{"formula": "H loss from CH3CH2CH3* to give CH3CHCH3* and H* on Si-terminated C49-TiSi2(021) (a axis shortest, b axis longest)", "xc": "rev-vdW-DF2", "remark": "this method missed its lab check", "forward barrier Ea,fwd, referenced to the adsorbed reactant [eV]": 1.41, "apparent activation energy relative to the gas-phase reactant [eV]": 1.13}
{"formula": "amorphous In-Ga-Zn oxide (In:Ga:Zn = 4:1:1)", "case": "H atom (neighbours Ga at 1.69 Å (which has 4 O), Ga at 1.93 Å (4 O), In at 2.42 Å (5 O); nearest O at 2.60 and 2.64 Å) at an O vacancy holding one H (charge +1; as H on metal; the missing O was bonded to 2 In and 2 Ga; nearest metals Ga at 1.8 Å, Ga at 2.0 Å, In at 2.3 Å, In at 2.4 Å and Ga at 3.4 Å)", "xc": "r²SCAN", "remark": "such values missed their lab check, which had only other elements; a learned potential made the glass", "electric quadrupole coupling constant C_Q of the ²H nucleus [MHz]": 0.055, "quadrupolar asymmetry": 0.22}
{"formula": "calcium and tungsten co-doped ZrO2, monoclinic P21/c polymorph, 6.25% and 6.25% of cation sites respectively", "case": "stress-free, one quasi-random Zr28Ca2W2O64 cell", "xc": "r2SCAN+rVV10", "Z*(Ca), mean [e]": 2.57, "Z*(Zr), mean [e]": 5.33, "Z*(W), mean [e]": 6.90, "Z*(O), mean [e]": -2.63}
{"formula": "conversion of HCl + Ta(O)(OH)2(NHTa(O)(OH)2) to Ta(O)(OH)2(NH2) + Ta(O)Cl(OH)2 in water", "case": "undissociated molecules at 1 mol/L in pure water, no explicit solvent", "xc": "DLPNO-CCSD(T)/CBS//B3LYP-D4 plus ωB97M-V/SMD solvation", "remark": "checked against only a few measurements", "Gibbs free energy of reaction at 25 °C [kJ mol⁻¹]": -71.9}
{"formula": "wurtzite Al0.67Sc0.33N(0001) film sandwiched between two Pt(111) electrodes under short-circuit boundary conditions", "case": "12 cation planes thick, ordered alloy with zigzag chains of the rarer cation, fcc Pt strained to fit the film, abrupt single-domain model", "xc": "spin-polarized r2SCAN+rVV10 on geometries relaxed without spin", "remark": "the same calculation in HSE06 missed its lab check", "electron injection barrier at the electrode from which the polarization points away [eV]": 1.86, "electron barrier Φe at the interface with positive bound polarization charge [eV]": 2.18, "hole injection barrier at the electrode from which the polarization points away [eV]": 1.47, "hole barrier height for polarization directed toward the interface [eV]": 1.14}
{"formula": "Cu dissolved interstitially in a-SiCN:H with 39% H", "case": "charge 0, mean over cells", "xc": "r2SCAN+rVV10 on r2SCAN geometries", "remark": "not checked against measurements; the glass is a bond-switching model", "barrier to diffuse 10 Å from its lowest-energy site [eV]": 1.53}
{"formula": "wurtzite GaN with 50% Gd on the cation sublattice", "case": "stress-free, one quasi-random Ga24Gd24N48 cell, single domain", "xc": "r²SCAN", "remark": "the same calculation in r2SCAN+rVV10 missed its lab check; uncertain, as one strain is very soft", "piezo coefficient d33 [pm/V]": 35.9, "piezo coefficient d31 [pm/V]": -17.9, "piezo coefficient d15 [pm/V]": -2.1}
{"formula": "Ga:Hf0.5Zr0.5O2 in the antipolar Pbca phase, 6.25 cation% Ga, with compensating V_O on 1.56% of O sites", "case": "clamped to the polar phase's (111) plane at +2% biaxial strain, in its own lowest orientation, one quasi-random Hf15Zr15Ga2O63 cell", "xc": "r2SCAN+rVV10", "average effective coordination number of Ga": 4.7, "average length of bonds to Ga [Å]": 1.966, "average effective coordination number of Hf": 6.8, "average length of bonds to Hf [Å]": 2.144, "average effective coordination number of Zr": 6.6, "average length of bonds to Zr [Å]": 2.152}
{"formula": "Ce-doped t-ZrO2 (P42/nmc) at 6.25% of cation sites, with dopants filling successive neighbouring cation planes perpendicular to the polar-phase b axis", "case": "stress-free, Zr30Ce2O64 cell", "xc": "r²SCAN", "remark": "the same calculation in r2SCAN+rVV10 missed its lab check", "total energy difference with respect to the polar Pca2_1 polymorph [meV per formula unit]": 22.3}
{"formula": "H interstitial in an amorphous In-Ga mixed oxide (In:Ga = 1:1 by moles of metal)", "case": "charge +1, as a hydroxyl whose O is bonded to Ga at 1.90 Å, In at 2.08 Å, with the next O 2.39 Å from H", "xc": "r²SCAN", "remark": "a learned potential made the glass; this method's wavenumbers just missed their lab check", "O-H stretching frequency in the harmonic approximation [1/cm]": 3741, "interatomic distance of the O–H bond [Å]": 0.966, "Bader charge of H [e]": 0.60}
{"formula": "one HCl molecule on free-standing nanoporous graphene (a C10 unit of two fused rings removed, 8 edge atoms each passivated by one H)", "xc": "r2SCAN+rVV10", "remark": "r2SCAN+rVV10 missed its lab check on the few such cases measured", "relative energy of the membrane-crossing TS (free gas + sheet = 0) [eV]": 0.189, "physical adsorption energy (negative = energetically favorable) [eV]": -0.261, "ΔE‡ for passage through the sheet from the physisorption well [eV]": 0.45}
{"formula": "wurtzite Al0.67Sc0.33N with Zn on 6.25% of the cation sites and compensating vacancies on 2.08% of the N sites", "case": "stress-free, one quasi-random Al29Sc16Zn3N47 cell", "xc": "GGA-PBEsol", "remark": "the same calculation in r2SCAN+rVV10 missed its lab check", "εxx^∞ (x ⊥ c)": 5.61, "electronic dielectric constant along [0001]": 5.97}
{"formula": "the reaction SiHF2* → SiHF* + F* on Ni-terminated δ-Ni2Si(100) (axes b < a < c)", "xc": "r2SCAN+rVV10//rev-vdW-DF2", "remark": "the same calculation in rev-vdW-DF2 missed its lab check", "forward barrier Ea,fwd, referenced to the adsorbed reactant [eV]": 1.05}
{"formula": "Pca2₁ HfO2 with 3.12% Be on cation sites, compensated by vacancies on 1.56% of O sites", "case": "stress-free, one quasi-random Hf31BeO63 cell, uniform polarization reversal with oxygen crossing the cation planes, through Pbcm", "xc": "r2SCAN+rVV10", "remark": "this method missed its lab check; real films switch at far lower fields", "forward intrinsic coercive field (maximum-slope estimate from the switching path) [MV/cm]": 25.0, "intrinsic coercive field from the maximum slope of the switching path, backward [MV/cm]": 17.1}
{"formula": "α-cristobalite SiO2(101) with 4.9 single silanols per nm²", "case": "reaction O-Si(OEt)3* + H2O → O-Si(OH)(OEt)2* + EtOH (co-reactant's ligand exchange; following O-H* + Si(OEt)4 → O-Si(OEt)3* + EtOH; the grafted Si is bonded to one O of the surface), 1.63 nm² cell", "xc": "r2SCAN+rVV10", "remark": "the saddle covers only part of the step", "transition-state interatomic distance of the Si–O bond made in the reaction [Å]": 1.80, "distance between H and O at the transition state, the shorter of two bonds the reaction forms [Å]": 1.18, "TS bond distance H-O, longer of the two bonds formed in the reaction [Å]": 1.43, "R(O-H) in the transition-state geometry, shorter of the two bonds broken [Å]": 1.07, "TS bond length of the longer of the two O–H bonds that are cleaved [Å]": 1.24, "R(Si-O) in the transition-state geometry, bond broken [Å]": 1.79}
{"formula": "(3-dimethylaminopropyl)dimethylindium adsorbed on amorphous InGaZnO4 with 6.9 OH per nm²", "case": "coverage 0.86 per nm², intact", "xc": "r2SCAN+rVV10", "remark": "not checked against measurements; partly dissociated, with a bond stretched by over 18%; one small patch, and a learned potential made the glass; the surface is metastable, as it has a lower form; a bond of the surface opens", "E_slab+ads − E_slab − E_ads,free [eV]": -1.24}
{"formula": "reaction NbCp(CO)3* → NbCp(CO)2* + CO* on Si-terminated NbSi2(10-12)", "xc": "harmonic transition-state theory on optB88-vdW//rev-vdW-DF2", "remark": "the same calculation in rev-vdW-DF2 missed its lab check on barriers; the surface itself rearranges; the barrier may be too low, as DFT didn't follow the whole path; the barrier may be far too high, as the path may not begin at the reactant's lowest pose; an earlier saddle may be higher", "lg(k_fwd/s⁻¹) at 200 °C": 8.3, "lg(k_fwd/s⁻¹) at 300 °C": 9.2, "lg(k_fwd/s⁻¹) at 400 °C": 9.8}
{"formula": "bond scission of adsorbed CH3CH2OH that gives CH3CHOH* and H* on ruthenium (0001)", "xc": "optB88-vdW//rev-vdW-DF2", "remark": "the same calculation in rev-vdW-DF2 missed its lab check", "forward barrier Ea,fwd, referenced to the adsorbed reactant [eV]": 0.75, "apparent activation energy relative to the gas-phase reactant [eV]": -0.12}
{"formula": "Mo(110) (clean surface)", "case": "pivalic acid adsorbed, 1.12 nm² cell, gas at 10 Pa", "xc": "transition-state theory on r2SCAN+rVV10", "log10(θ) at adsorption-desorption equilibrium for the intact molecule, 250 °C, reactions ignored": 0.0}
{"formula": "gas-phase dissociation Ru(allyl)Br(CO)3 → Ru(allyl)Br(CO)2 + CO", "xc": "PBE0-D3(BJ)//ωB97X-D3(BJ)", "remark": "not checked against measurements", "bond cleavage energy at 0 K [eV]": 1.58}
{"formula": "gas-phase dissociative ionization e⁻ + SnMeI2 → SnMeI + I⁺ + 2 e⁻", "xc": "B2GP-PLYP-D3(BJ)//ωB97X-D3(BJ)", "remark": "not checked against measurements", "minimum energy thermochemically required for the reaction at 0 K [eV]": 11.71}
{"formula": "NH2 on clean GaAs(110)", "case": "coverage 0.74 per nm², intact", "xc": "r2SCAN+rVV10", "Bader charge on the adsorbate (net, positive for electron loss) [e]": -0.52, "vacuum-level change caused by the adsorbate [eV]": -0.13, "absolute Hirshfeld spin moment of the adsorbate [μ_B]": 0.05}
{"formula": "an isolated pair of neutral Cr and Sn atoms", "case": "lowest electronic state found, relative to the separate atoms", "xc": "scalar-relativistic MP2", "remark": "not checked against measurements", "interatomic potential at 2.4 Å [eV]": -0.836}
{"formula": "the reaction Ti(C6H6)(NH3)* → Ti(C6H6)* + NH3* on N/Ti-terminated TiN(100)", "xc": "harmonic transition-state theory on optB88-vdW//rev-vdW-DF2", "remark": "the same calculation in rev-vdW-DF2 missed its lab check on barriers; the saddle has no imaginary mode on a rigid slab", "lg(k_fwd/s⁻¹) at 200 °C": 10.1, "lg(k_fwd/s⁻¹) at 300 °C": 10.5, "lg(k_fwd/s⁻¹) at 400 °C": 10.8, "log10(k_rev/s⁻¹) at 300 °C, per site at unit coverages": 10.3}
{"formula": "β-Si3N4(0001) functionalized with NH2 at 6.0/nm² and NH at 6.0/nm²", "case": "band of the symmetric Mo-Cl stretch of Cl bonded to Mo (one mode per cell) at the reacting site before the step N-MoCl4* + NH3 → N-MoCl3(NH2)* + HCl (earlier: MoCl5 binds at N-H and loses Cl as HCl; one surface proton had also moved), 1.5 nm² cell", "xc": "GGA-PBEsol", "average length of the stretching bonds [Å]": 2.334}
{"formula": "isolated N⁰–P⁰ atom pair", "case": "lowest electronic state found, head-on collision, by centre-of-mass energy", "xc": "scalar-relativistic CCSD(T)", "remark": "not checked against measurements", "distance of closest approach at 1000 eV [Å]": 0.3118, "distance of closest approach at 3000 eV [Å]": 0.1814}
{"formula": "gaseous TiFCl2", "case": "name: dichlorofluorotitanium", "xc": "PBE0-D3(BJ)//ωB97X-D3(BJ)", "remark": "not checked against measurements", "adiabatic ionization potential [eV]": 9.12, "EA_vert [eV]": 1.42, "electron affinity (adiabatic) [eV]": 1.75, "VDE (anion) [eV]": 2.22}
{"formula": "polar orthorhombic hafnium oxide", "sg": "Pca2_1", "case": "iridium substitutional on hafnium (Ir_Hf)", "xc": "HSE06", "remark": "a charge may not be stable; the carriers may be the host's own", "highest thermodynamically stable charge state [e]": 3}
{"formula": "the reaction NiCl* → Ni* + Cl* on Ni(111)", "xc": "r2SCAN+rVV10//rev-vdW-DF2", "remark": "this method puts whole depositions too far uphill", "ΔEr (each adsorbed species calculated separately) [eV]": -0.02}
{"formula": "antipolar orthorhombic (Pbca) Hf0.5Zr0.5O2", "case": "clamped to the polar phase's (001) plane at +3% biaxial strain, in its own lowest orientation, one quasi-random Hf16Zr16O64 cell", "xc": "r²SCAN", "remark": "not checked against measurements", "pseudocubic lattice parameter, shortest axis [Å]": 4.906, "intermediate pseudocubic lattice parameter [Å]": 5.202, "longest pseudocubic lattice parameter [Å]": 5.425}
{"formula": "gaseous tris(N,N'-diisopropylformamidinato)indium (In(iPr-fmd)3)", "case": "C atom (bonded to H, N and 2 C; one of 6 alike), isolated molecule", "xc": "r2SCAN ΔSCF on r2SCAN+rVV10 geometries", "remark": "its lab check passed, but lacked some of these elements", "vacuum-referenced C 1s core-level binding energy calibrated against one experimental peak [eV]": 290.88, "EB(C 1s) − EB(C 1s of C bonded to 4 H in gas-phase CH4) [eV]": 0.04, "C 1s initial-state shift vs. C bound to 4 H in CH4(g) [eV]": 1.36, "final-state component ΔE_final of the C 1s shift from C bonded to 4 H in CH4 gas [eV]": -1.32}
{"formula": "gas-phase reaction SiMe3Cl → SiMe3 + Cl", "xc": "ωB97M-V//PBE0-D3(BJ)", "bond dissociation energy at 298 K (as an enthalpy) [kJ mol⁻¹]": 501.9, "reaction Gibbs free energy at 298 K and 1 bar [kJ mol⁻¹]": 460, "reaction Gibbs free energy at 500 K and 1 bar [kJ mol⁻¹]": 432, "reaction Gibbs free energy at 700 K and 1 bar [kJ mol⁻¹]": 404}